First-principles data

CuAu2Zn4 [R-3m] | r²SCAN | average partial charge on copper by Bader partitioning 0.06 e | average partial charge on gold by Bader partitioning -0.97 e | average partial charge on zinc by Bader partitioning 0.47 e
Hf2Ga [P63/mmc] | r²SCAN | average partial charge on hafnium by Bader partitioning 0.73 e | average partial charge on gallium by Bader partitioning -1.46 e
C6H14N8O4 [P21/c] | r²SCAN+rVV10 | average partial charge on carbon by Bader partitioning 1.19 e | average partial charge on hydrogen by Bader partitioning 0.48 e | average partial charge on oxygen by Bader partitioning -1.27 e | average partial charge on nitrogen by Bader partitioning -1.10 e
SrAg2ThBr8 [P-1] | r²SCAN+rVV10 | average partial charge on silver by Bader partitioning 0.49 e | average partial charge on strontium by Bader partitioning 1.60 e | average partial charge on thorium by Bader partitioning 2.45 e | average partial charge on bromine by Bader partitioning -0.63 e
RaSrCl4 [P4/mmm] | r²SCAN+rVV10 | average partial charge on radium by Bader partitioning 1.65 e | average partial charge on strontium by Bader partitioning 1.67 e | average partial charge on chlorine by Bader partitioning -0.83 e
CsAuCl3 [Pm-3m] | r²SCAN+rVV10 | average partial charge on cesium by Bader partitioning 0.87 e | average partial charge on gold by Bader partitioning 0.68 e | average partial charge on chlorine by Bader partitioning -0.52 e
La2ScRh4Si3 [P-4m2] | r²SCAN | average partial charge on lanthanum by Bader partitioning 1.53 e | average partial charge on scandium by Bader partitioning 1.46 e | average partial charge on rhodium by Bader partitioning -1.18 e | average partial charge on silicon by Bader partitioning 0.06 e
Ti3Nb3Ir2 [R32] | r²SCAN | average partial charge on titanium by Bader partitioning 1.18 e | average partial charge on niobium by Bader partitioning 0.50 e | average partial charge on iridium by Bader partitioning -2.52 e